Computed values

ordered In0.5Ga0.5N (P-4m2, #115)
functional: DFT (PBE)
density: 6.397 g/cm³
mean distance to the nearest neighbour: 2.039 Å
mean distance from In to its 4 nearest neighbours: 2.163 Å
mean distance from Ga to its 4 nearest neighbours: 1.997 Å

ordered W0.6Mo0.4Si2 (Fmmm, #69), (010) surface plane, 7.9 Å film
functional: MACE-MPA-0 (machine-learned potential)
surface energy: 2.31 J/m²

Mg2GeSiN4 (Pc, #7)
functional: PET-MAD-S 1.6 (machine-learned potential)
energy of formation: -1.08 eV per atom

Ti2NbN3 (C2/m), (100) surface, 6.5 Å film
functional: DFT (PBE)
density of states within about 0.2 eV of the Fermi level: 0.454 states/eV per atom

In2Sc6CN (Fm-3m, #225)
functional: optB88-vdW
remark: doubtful: it includes the strain energy of another functional's geometry
energy of mixing from Sc3InN and Sc3InC in the Pm-3m structure: -8.788 meV/atom

Al2GaPAs2 (P3m1, #156)
functional: DFT (PBEsol)
lattice constant a: 3.961 Å
lattice constant c: 9.708 Å

Zn2SSe (R3m), (11-20) surface, 5.8 Å film
functional: PBE+D3(BJ)
remark: doubtful: it includes the strain energy of another functional's geometry
surface energy: 0.63 J/m²

ordered Zr0.5Ti0.5Si2 (P2/c, #13), (001) surface plane, 4.3 Å film
functional: r2SCAN meta-GGA
density of states within about 0.2 eV of the Fermi level: 0.459 states/eV per atom

Sb2InGaSe4Te2 (Cm, #8)
functional: PBE+D3(BJ)
density: 6.300 g/cm³
mean distance to the nearest neighbour: 2.797 Å
lattice constant a: 18.93 Å
lattice constant b: 4.013 Å
lattice constant c: 6.984 Å
β of the conventional cell: 96.88 °

SnHfO3 (R-3)
functional: HSE06@PBE
calculated band gap: 3.10 eV

Cs2PbSnBr6 (cesium lead tin bromide) (Fm-3m, #225)
functional: PBE0@PBE
calculated band gap: 2.16 eV

ordered Sn0.75Si0.25C (P-43m, #215)
functional: PET-OMAD-S (machine-learned potential)
volume: 14.3 Å³ per atom

NbNO (I4_1md, #109), (100) surface plane, 3.9 Å film
functional: DFT (PBE)
ionization potential: 6.78 eV

NiAuSn8 (C222), (010) surface, 17.1 Å film
functional: DFT-LDA
density of states within about 0.2 eV of the Fermi level: 0.442 states/eV per atom

W2MoSi6 (tungsten molybdenum silicide) (Fmmm, #69), (010) surface plane, 7.9 Å film
functional: PET-OMAD-S (machine-learned potential)
surface energy: 2.47 J/m²

NbTaLiNaO6 (R3, #146), Co at the Li position, 1 in 4
functional: r2SCAN meta-GGA
net spin moment of the cell: 2 μB
largest spin moment on one atom: 2.057 μB